Simulation summary

LDA gives CrHfN2 (space group P-3m1, #164) a DOS within ~0.2 eV of E_F of 0.423 states/eV per atom, a ⟨v_F⟩ of 2.907 10⁵ m/s, a spin polarization near E_F of 21.88 % and a largest atomic spin magnetic moment of 2.160 μ_B. rev-vdW-DF2 predicts that GeIn2S2Te2 (space group R3m, #160) has a DOS within ~0.2 eV of E_F of 0.517 states/eV per atom. r²SCAN predicts that MoSi2-type CuHf2 ((001) biaxial strain, ε = -1.6%) has a DOS within ~0.2 eV of E_F of 0.450 states/eV per atom, a ⟨v_F⟩ of 4.200 10⁵ m/s, a total energy per atom referenced to zero strain of 5.511 meV per atom and a mean in-plane stress σ_∥ (positive = tensile) of -2.921 GPa. PW91 predicts that a two-dimensional structure of ReMo2S3Se3 (in-plane strain: +2%, biaxial) has a DOS within ~0.2 eV of E_F of 0.410 states/eV per atom. LDA gives Bi2SbGaTe6 (space group Cm, #8) (+1.5% biaxial strain in (100), no Poisson relaxation) (remark: doubtful) a DOS within ~0.2 eV of E_F of 0.111 states/eV per atom. r²SCAN gives Sc3TlB (space group Pm-3m) (at 6 GPa) a DOS within ~0.2 eV of E_F of 0.819 states/eV per atom. GGA-PBE predicts that CdPbS2 (space group P4/mmm, #123) (P = 1.5 GPa) has a DOS within ~0.2 eV of E_F of 0.137 states/eV per atom. revTPSS predicts that AuHfTeSe (space group R3m, #160) (P = 8 GPa) has a DOS within ~0.2 eV of E_F of 0.583 states/eV per atom and a ⟨v_F⟩ of 5.059 10⁵ m/s. GGA-PBEsol gives AlSb (space group Cm) (started as Cm) a DOS within ~0.2 eV of E_F of 0.468 states/eV per atom. GGA-PBEsol predicts that W2MoSi6 (space group C2/m) (-4.5% biaxial strain in the (001) plane, other dimensions held) has a DOS within ~0.2 eV of E_F of 0.091 states/eV per atom. GGA-PBE predicts that Ga3P2Sb (space group P3m1, #156) (cell parameters taken from Ga3As2Sb) has a DOS within ~0.2 eV of E_F of 0.053 states/eV per atom. SCAN predicts that cubic tetranickel nitride has a DOS within ~0.2 eV of E_F of 0.792 states/eV per atom, a spin polarization near E_F of -48.54 % and a largest atomic spin magnetic moment of 0.873 μ_B. BLYP gives NiPtIr2Si4 (space group Pm, #6) a DOS within ~0.2 eV of E_F of 0.212 states/eV per atom. LDA (VWN) gives Al3Cu2Rh (space group Fmm2, #42) a DOS within ~0.2 eV of E_F of 0.385 states/eV per atom. r²SCAN predicts that NbVCSi (space group R3m, #160) (-1.5% biaxial strain in (0001), no Poisson relaxation) has a DOS within ~0.2 eV of E_F of 0.893 states/eV per atom and a ⟨v_F⟩ of 3.493 10⁵ m/s. GGA-PBEsol predicts that Bi2RuTiO6 (space group P4/mmm) has a DOS within ~0.2 eV of E_F of 0.466 states/eV per atom, a spin polarization near E_F of -13.52 % and a largest atomic spin magnetic moment of 0.381 μ_B. SCAN gives InGaSe2 (space group P4/mmm) (+4.5% biaxial strain in the (001) plane) a DOS within ~0.2 eV of E_F of 0.365 states/eV per atom and a mean in-plane stress σ_∥ (positive = tensile) of 2.567 GPa. rev-vdW-DF2 gives Cr2OSeI2 (space group Pmm2) a DOS within ~0.2 eV of E_F of 0.435 states/eV per atom, a spin polarization near E_F of 96.92 % and a largest atomic spin magnetic moment of 3.118 μ_B. GGA-PBEsol gives SnAlAu2 (space group P-6m2, #187) (-0.75% [0001] uniaxial strain) a DOS within ~0.2 eV of E_F of 0.285 states/eV per atom and a ⟨v_F⟩ of 10.76 10⁵ m/s. GGA-PBE gives WHfGe2Si2 (space group C2, #5) a DOS within ~0.2 eV of E_F of 0.261 states/eV per atom. GGA-PBE gives NiPtTe2 (space group P-3m1, #164) (+0.75% [1-100] uniaxial strain) a DOS within ~0.2 eV of E_F of 0.648 states/eV per atom, a total energy per atom referenced to zero strain of 0.155 meV per atom and a σ_uniaxial (tensile > 0) of 0.407 GPa. PBEsol+D3(BJ) predicts that SnCdCu2O4 (space group P-3m1, #164) (P = 8 GPa) has a DOS within ~0.2 eV of E_F of 0.499 states/eV per atom and a largest atomic spin magnetic moment of 0.001 μ_B. GGA-PBEsol gives Pt4GeV (space group P-6m2) (+2.4% biaxial strain in the (0001) plane) a DOS within ~0.2 eV of E_F of 0.881 states/eV per atom, a spin polarization near E_F of 29.84 %, a largest atomic spin magnetic moment of 1.097 μ_B, a total energy per atom referenced to zero strain of 20.25 meV per atom and a mean in-plane stress σ_∥ (positive = tensile) of 9.123 GPa. GGA-PBE predicts that BiPd (space group P63/mmc, #194) has a DOS within ~0.2 eV of E_F of 0.484 states/eV per atom and a ⟨v_F⟩ of 8.306 10⁵ m/s. GGA-PBEsol predicts that fluorite-type Sn2Pt has a DOS within ~0.2 eV of E_F of 0.336 states/eV per atom, a ⟨v_F⟩ of 9.061 10⁵ m/s, an arithmetic mean of the Voigt and Reuss shear moduli of 26.91 GPa, a VRH-averaged elastic modulus E of 74.55 GPa, an elastic constant C11 of 151.3 GPa and an elastic constant C12 of 86.25 GPa. GGA-PBE predicts that a two-dimensional structure of tin ditelluride has a DOS within ~0.2 eV of E_F of 0.501 states/eV per atom. LAK predicts that TlCuLi2As2 (space group R3m, #160) (P = 10 GPa) has a DOS within ~0.2 eV of E_F of 0.057 states/eV per atom. RPBE gives rock-salt ScBi (space group Fm-3m) (+1% uniaxial strain along [111]) a DOS within ~0.2 eV of E_F of 0.199 states/eV per atom, a ⟨v_F⟩ of 5.865 10⁵ m/s, a total energy per atom referenced to zero strain of 0.473 meV per atom and a σ_uniaxial (tensile > 0) of 0.541 GPa. GGA-PBE predicts that BiAgEu (space group P63/mmc, #194) ((0001) biaxial strain, ε = +1%) (remark: doubtful) has a DOS within ~0.2 eV of E_F of 0.148 states/eV per atom and a spin polarization near E_F of 45.57 %. r²SCAN predicts that InTaSe2 (space group P-6m2, #187) has a DOS within ~0.2 eV of E_F of 0.406 states/eV per atom and a ⟨v_F⟩ of 4.615 10⁵ m/s. r²SCAN predicts that epsilon-nickel nitride has a DOS within ~0.2 eV of E_F of 0.556 states/eV per atom. WC gives cobalt diarsenide (space group Pnnm, #58) a DOS within ~0.2 eV of E_F of 0.342 states/eV per atom.